Computed values

TiSiSe in P4/nmm, no. 129 | r2SCAN+rVV10 | enthalpy of formation: -0.97 eV per atom
Ba$_2$Sr$_4$Ge$_3$N$_4$ in Ccce, no. 68, temperature: 300 | Boltzmann equation in r2SCAN (remark: without scattering by electrons; metallic, and in good metals electrons carry most of the heat; the lattice part leaves out scattering by electrons, so may be too high) | average κ$_L$ at 300 K (BTE, r2SCAN): 1.56 W m⁻¹ K⁻¹ | minimum over directions of the lattice thermal conductivity κ$_l$ at 300 K from r2SCAN Boltzmann transport: 1.03 W m⁻¹ K⁻¹ | ratio of κ$_L$ in the most conductive direction to that in the least conductive at 300 K (Boltzmann transport, r²SCAN): 1.79
Pt2Al3Ge in Pnma | r2SCAN, for the best-conducting or the mean polarisation (remark: above a zero of ε1 at 2.84 eV that is too damped to count) | lowest plasmon energy for the electric field along the most conductive direction or averaged over directions: 17.26 eV
LuAuSi in F$\bar{4}$3m, no. 216, carriers: holes | full matrix elements in PBEsol, on HSE06's bands | hole mobility calculated with full matrix elements: 1200 cm²/(V s)
CsBi(CO$_3$)$_2$ in P2$_1$, no. 4 | rev-vdW-DF2 | enthalpy of formation: -1.58 eV per atom
LiAl3 in I4/mmm, (112) surface | r2SCAN meta-GGA | workfunction: 3.90 eV
Rb$_4$Hf$_4$Ge$_3$O$_{16}$ in P1, no. 1, gap: HSE06, wavelength: 420, thickness: 500 | r2SCAN with independent particles and HSE06's gap, at 420 nm | sub-direct-gap refractive index n(420 nm): 1.67 | optical birefringence at λ = 420 nm (provided ħω is below the direct bandgap): 0.006
Ra$_6$IrPt in R3, no. 146 | r2SCAN meta-GGA | cell volume per atom: 55.2 Å3/atom